Computed values

| crystal | symmetry | functional | magnetic moment [μB/atom] |
|---|---|---|---|
| Ti3AlP4 | P-3m1 | r2SCAN+rVV10 | 0.0 |
| Mg2Zn2SiN4 | Pbca | r2SCAN | 0.0 |